First-principles data

formula & symmetry & case & method & remark & result \\
\hline
a-In-Ga-O (In:Ga = 2:1) containing an O_i defect & - & charge -2, as an oxide ion, with O bonded to Ga at 1.90 Å, In at 2.16 Å, In at 2.18 Å, In at 2.47 Å & r²SCAN & a learned potential made the glass & ω_max of the defect (harmonic, host fixed) 580 cm-1; net Bader charge of that oxygen atom -1.32 e \\
zinc-blende AlAs & F-43m & interstitial Ta & r2SCAN with HSE06 band edges & a lower state may be missing; spin-orbit coupling matters here, and is left out; less sure for a partly filled d or f shell & (2+/+) double donor level above the valence band 1.12 eV; (2+/+) double donor level below the conduction band 0.96 eV; (+/0) donor level above the valence band 1.61 eV; donor ionization energy (+/0) 0.48 eV \\
gas-phase electron–BiOF collision process yielding the BiO⁺ fragment ion, a neutral F atom and 2 free electrons & - & - & PBE0-D3(BJ)//ωB97X-D3(BJ) & not checked against measurements & thermochemical threshold Eth(0 K) 12.10 eV \\
CH2C* → CHC* + H* on Al/Co-terminated CoAl(110) & - & - & optB88-vdW//rev-vdW-DF2 & not checked against measurements & ΔEr (each adsorbed species calculated separately) 0.00 eV \\
gaseous AlHI & - & name: hydridoiodoaluminium & binary-encounter-Bethe (BEB) theory on Hartree-Fock orbitals with an ωB97M-V threshold & not checked against measurements & σ_max (total electron-impact ionization) 9.49 Å²; electron energy at the ionization cross section maximum 50 eV \\
titanium aluminum carbide Ti3AlC & Pm-3m & DFT-r2SCAN optimised crystal structure & HSE06 + Boltzmann transport with a constant mean free path & the same calculation in r2SCAN missed its lab check; the lattice has imaginary phonons at 295 K in one or more functionals & 295 K ordinary Hall coeff. (low field, − for electrons, + for holes) 2.40 ×10⁻¹⁰ m³/C \\
free-standing 2H-WSe2 monolayer with one W atom replaced by vanadium and one H atom adsorbed beside it & - & - & HSE06 & - & stable charge state at midgap Fermi level 0.00 e; highest accessible stable charge state q 0.00 e; lower limit of the stable charge-state range -1 e \\
beta-Si3N4 & P63/m & selenium atom occupying a nitrogen lattice site (Se_N), N site with 3 Si ligands, mean bond length 1.74 Å, net spin moment 0 μB when the charge is -1 and 1 μB when it is -2, metastable geometry at charge -1 & HISS & it has rearranged away from the named sites; one charge is never the lowest (negative U); such values missed their lab check & vertical emission energy for radiative electron capture at charge state -1 0.42 eV; vertical electron photoionization energy of the defect in charge state -2 2.86 eV; vertical emission energy for radiative hole capture at charge state -2 3.77 eV; optical ionization energy (vertical) for hole detrapping from charge -1 6.21 eV \\
reaction Ru(chd)(CO)2* → Ru(chd)(CO)* + CO* on Al-terminated RuAl(100) & - & chd: 1,3-cyclohexadiene & optB88-vdW//rev-vdW-DF2 & the same calculation in rev-vdW-DF2 missed its lab check & activation energy from the adsorbed reactant 1.49 eV \\
amorphous SiO2 with 4.1 OH per nm² & - & band of the wag of CH2 bonded to two C (one mode per cell) at the reacting site after the step O-H* + Si(nPr)(OMe)3 → O-Si(nPr)(OMe)2* + MeOH, 1.5 nm² cell & rev-vdW-DF2 & such values missed their lab check in r2SCAN+rVV10; one small patch, and a learned potential made the glass; the product may have lower forms & harmonic wavenumber 1326 cm-1 \\
nitrogen substituting for oxygen in amorphous InGaZnO4 with a low density of 5.24 g/cm³ & - & first shell of the O site before the defect is introduced: Ga at 1.83 Å, Zn at 1.98 Å, In at 2.05 Å & HISS & a learned potential made the glass; not checked against measurements, and a related check on crystals missed; one site in one model & energy of reaction of ½N2 with the oxygen vacancy of charge 0 to give a filled site of charge -1 (Fermi level at the bottom of the conduction band, negative if energetically favourable) 0.31 eV; energy of reaction of ½N2 with the oxygen vacancy of charge +2 to give a filled site of charge -1 (Fermi level at the bottom of the conduction band, negative if energetically favourable) -1.62 eV \\
amorphous InGaZnO_x (In/Ga/Zn molar ratio 1/3/6) & - & O atom (bonded to 3 In and 1 Ga; to 2 In and 1 Ga without the defect; 3.18 Å from the defect) at an O vacancy holding two H (charge 0; as two H on metals; the missing O was bonded to 1 In, 1 Ga and 2 Zn; nearest metals Ga at 1.8 Å, Zn at 1.8 Å, Zn at 2.5 Å, In at 2.9 Å and Zn at 3.5 Å) & r²SCAN & not checked against measurements; a learned potential made the glass; includes a lasting rearrangement of the glass; with the core hole its sign may differ & O 1s binding energy shift without final-state effects, relative to the O average in the defect-free film 0.19 eV; ΔEB(O 1s, initial state) with respect to the same site in the defect-free cell 0.44 eV \\
gallium arsenide GaAs & - & carbon atom occupying an arsenic lattice site (C_As), charge -1, Td symmetry, local vibrational mode: the only one, 3-fold degenerate & r²SCAN & - & mode kinetic energy fraction on the defect C 0.94 \\
an isolated pair of neutral V and Sr atoms & - & lowest electronic state found, the interaction energy over the bare nuclei's repulsion & scalar-relativistic r2SCAN & not checked against measurements & Coulomb screening factor for atoms 0.6 Å apart 0.0408; Coulomb screening factor for atoms 0.7 Å apart 0.0286; Coulomb screening factor for atoms 0.8 Å apart 0.0200 \\
gaseous HfF2 & - & name: hafnium difluoride & r2SCAN-D4//ωB97X-D3(BJ) & not checked against measurements & anion vertical electron detachment energy (VEDE) 1.14 eV \\
corundum-type Ga2O3 & - & tungsten atom occupying a gallium lattice site (W_Ga) & DD-RSH-CAM & - & minimum W–O interatomic distance in charge state +3 1.82 angstrom; off-center displacement of W (charge state +3) 0.06 angstrom; minimum W–O interatomic distance in charge state +2 1.82 angstrom; off-center displacement of W (charge state +2) 0.07 angstrom; minimum W–O interatomic distance in charge state +1 1.97 angstrom; off-center displacement of W (charge state +1) 0.06 angstrom \\
interstitial Co impurity in carbon-doped silicon oxide (SiCOH) with 2 CH3 per 3 Si & - & q = +1 e, Fermi level in mid-gap, arithmetic mean over the global-minimum sites of the cells & DD-PBE0 on r2SCAN geometries & not checked against measurements; the glass is a bond-switching model & insertion energy relative to an isolated Co atom -1.52 eV \\
a 6-atom Co cluster on bare monoclinic HfO2(-111) & - & lowest heaped or upright form & r2SCAN+rVV10 & - & r_min(Co-Co) within the cluster 2.23 angstrom; minimum distance to surface O atoms 1.92 angstrom; Bader charge transfer from the cluster to the support (positive when the cluster loses electrons) 0.60 e; net Hirshfeld spin moment of the cluster 12.1 μ_B; cluster adhesion energy referenced to the unrelaxed gas-phase cluster in its supported shape (positive means bound) 7.44 eV \\
Si(100)-(2×1), with one NH2 and one H on each dimer, and every NH2 on the same side of the row & - & recoil ejection of NH2 from the surface, kick along the outward normal to the group NH2 as a whole, which has 1 N-Si bond to the surface and whose N lies 0.61 Å below the highest atom, 1.18 nm² cell at 0 K, one trajectory after a recoil of 4.814 eV & r2SCAN molecular dynamics & - & NH2 displacement along the outward normal at t = 7.41 fs 0.53 angstrom; NH2 displacement along the outward normal at t = 16.19 fs 1.02 angstrom; NH2 displacement along the outward normal at t = 28.19 fs 1.50 angstrom; NH2 displacement along the outward normal at t = 46.19 fs 2.04 angstrom \\
gaseous Al(O)H⁺ & - & doublet, cation of: hydridooxoaluminium & ωB97X-D3(BJ) & - & zero point energy (ZPE) 0.233 eV \\
amorphous In-Ga-Zn oxide (In:Ga:Zn = 3:1:2) & - & O atom (bonded to 2 In and 1 Ga at 1.85 to 2.13 Å), defect-free, quenched sample 4 & HSE06 on r2SCAN geometries & such values missed their lab check; a learned potential made the glass & ¹⁷O C_Q 4.40 MHz \\
first intermediate in the aqueous cleavage of the Si-O bond of SiF3-OGe(OH)3 (a cluster model of SiGe's oxide) by water (helped by H3PO4) & - & 3 further explicit waters, etchant at 1 mol/L, associative path; at this point: adduct & ωB97M-V/SMD//B3LYP-D4 & - & WBI of the Si–O bond to the leaving group 0.70; IAO-derived charge of the silicon center 2.00 e; IAO-derived partial atomic charge on the O being displaced -0.97 e \\
SiCl2F2 adsorbate on a Si/Ti-terminated (131) slab of C54-type TiSi2 (bulk axes a < b < c) & - & - & rev-vdW-DF2 & this method missed its lab check & E_ads (negative if bound) -0.67 eV; reaction energy of formation from gaseous HF, SiH4, HCl and H2 -4.81 eV \\
hydrogenated amorphous silicon carbonitride (SiCN:H) with 39% H (modelled as Si36N22C28H54) & - & reaction Si-H + NH3 → Si-NH2 + H2 of one molecule with one Si-H bond, at one 1.49 Å bond picked for a low product, with the attacked Si bonded to 1 H, 2 N and 1 C, and the leaving H to 1 Si & rev-vdW-DF2 on r2SCAN+rVV10 geometries & the same calculation in r2SCAN+rVV10 missed its lab check on reaction energies; the glass is a bond-switching model & reaction energy ΔE (from the isolated molecule and bare glass, byproduct released as gas, negative if favorable) -0.66 eV \\